{"compound": "L10 PtZn", "space_group": "P4/mmm", "method": "rev-vdW-DF2", "minimum Pt-Pt distance [angstrom]": 2.866, "nearest Pt–Zn separation [angstrom]": 2.679, "minimum Zn-Zn distance [angstrom]": 2.866}